According to GGA-PBE, SrO₂ (space group I4/mmm) has a magnetization M of 0.00 μB/atom.
According to r2SCAN+rVV10, Hf2Ta3C3Br (space group P-3m1) has a magnetization M of 0.00 μB/atom.